Computed values

B2 ScRu [Pm-3m], single-crystalline, (001) top surface, I ∥ [100], specularity parameter p = 0 at all surfaces by r²SCAN + a Boltzmann size-effect model (remark: not checked against measurements; its bulk resistivity comes from a calculation that missed its lab check) => square-wire resistivity at 295 K (5 nm wide) 14.5 μΩ cm, square-wire resistivity at 295 K (10 nm wide) 10.6 μΩ cm, square-wire resistivity at 295 K (20 nm wide) 8.58 μΩ cm
H-terminated Si(110) (apart from the reaction site), band of the Si-H stretch of SiH bonded to three Si (2 modes per cell) at the reacting site after the step SiH3Cl(g) → SiH3* + Cl* (at two bonded surface atoms (bare Si and bare Si)), lateral cell size 1.3 nm² by r²SCAN+rVV10 (remark: the product may have lower forms) => harmonic wavenumber (intensity-weighted mean) 2169 cm-1, anharmonic wavenumber (Morse estimate) 2090 cm-1, harmonic wavenumber with D in place of H 1559 cm-1
reaction Ru(OH)* + H* → Ru* + H2O* on Ru(10-11) by RPBE//rev-vdW-DF2 (remark: the saddle is only one stage's, and another may be higher; DFT didn't follow the whole path) => activation barrier from the separately adsorbed reactants 1.52 eV
F in place of one Ru atom 4.2 Å below the Al/Ru-terminated RuAl(110) surface, F relaxes off the site by rev-vdW-DF2 => height of F above the clean surface's top atoms -5.10 Å, displacement of F from the lattice site 0.88 Å, distance from F to the nearest Al 1.99 Å, Bader charge of F -0.95 e, largest displacement of a host atom 0.07 Å